First-principles data

[PBEsol] Ag2As2Ba (I4/mmm): density of states within about 0.2 eV of the Fermi level = 0.406 states/eV per atom
[HSE06] Mg3MnO4 (Pmmm), -0.8% isotropic strain within the (010) plane: magnetic moment = 0.00 μB/atom
[r²SCAN] Mn2Rh3Sb (P-3m1), (0001) biaxial strain, ε_∥ = +3%, ε_⊥ = 0: magnetic moment = 1.67 μB/atom
[PET-MAD-S 1.6 (machine-learned potential)] Pt6SnTa (P4/mmm): volume = 16.1 Å³/atom
[LDA] AlPRb (C2/m): formation energy = -0.55 eV/atom
[rMS-RPBEl] C6H8Cl2N2Pt (P2/c): electron effective mass = 1.68 m_e
[PBEsol] wadsleyite (Mg2O4Si) (Imma), +3.6% isotropic strain within the (001) plane (remark: doubtful: two programs disagree under PBEsol): hole mass (harmonic mean over directions) = 2.127 m_e
[GAM] BiGeSe2Y4 (Cmmm): density of states within about 0.4 eV of the Fermi level = 0.333 states/eV per atom
[DD-r²SCANH] C15H10O2 (P-1), pressure: 0.5 GPa: computed smallest direct gap = 3.390 eV
[PBEsol] F6NaU (R-3): formation energy = -3.30 eV/atom
[HSE06] reidite (ZrSiO4) (I41/a), +0.75% biaxial strain in the (110) plane (remark: doubtful): electron effective mass = 3.69 m_e
[PET-OMat-S (machine-learned potential)] Mg3Si2Y2 (C2/m): volume = 22.0 Å³/atom